First-principles data

A two-dimensional crystal of HfZr3S2Se4Te2 was studied in DFT (PBEsol), where its energy of mixing from Hf2SSe2Te and Zr2SSe2Te as such sheets equals -0.224 meV/atom.